| crystal | symmetry | case | theory | result |
|---|---|---|---|---|
| NbTaN$_2$ | Imm2 | -1% (001) biaxial strain | PBEsol | calculated minimum direct band gap 0.736 eV |
| SnZrLaKO$_6$ | I$\bar{4}$ | -1% (110) biaxial strain | HSE06@PBE | calculated minimum direct band gap 6.156 eV |
| GeSi$_5$ | C222 | - | HSE06 | calculated minimum direct band gap 1.184 eV; directionally averaged hole effective mass (harmonic mean) 0.208 m_0 |
| Bi$_2$Ca$_5$O$_2$ | P4/mmm | +1.2% (001) biaxial strain | PBEsol | calculated minimum direct band gap 0.728 eV |
| WMoAs2Br2 | P3m1, No. 156 | +2% (0001) biaxial strain | LDA | calculated minimum direct band gap 0.841 eV |
| PbCdSe2 | P3m1 | - | TM | calculated minimum direct band gap 1.186 eV |
| aluminium titanate | Pnnm | - | LDA | calculated minimum direct band gap 3.722 eV |
| CdMgS$_2$ | P$\bar{4}$m2 | - | DD-RSH-CAM | calculated minimum direct band gap 3.906 eV |